| Crystal | System | Method | Remark | Length of the breaking Ir-C bond in the transition state [Å] | Imaginary frequency of the transition state (magnitude, rigid slab) [1/cm] | Transition-state net Bader charge of the adsorbate [e] | ZPE correction to E_a,fwd [eV] |
|---|---|---|---|---|---|---|---|
| reaction Ir(C2H4)2(acac)* → Ir(C2H4)(acac)* + C2H4* on Ir(111) precovered with 2.5 acac per nm² | 1.61 nm² cell, acac: acetylacetonate | rev-vdW-DF2 | the barrier may be far too high, as the path may not begin at the reactant's lowest pose | 2.94 | 82 | -0.34 | -0.05 |